First-principles data

| Formula | Space group | Method | Spin moment of Sc [μB] |
|---|---|---|---|
| hcp scandium | P6_3/mmc | vdW-DF-cx | 0.00 |